- monoclinic AuBr₄Cu (C2/c): r2SCAN+rVV10 ΔHf -0.26 eV atom⁻¹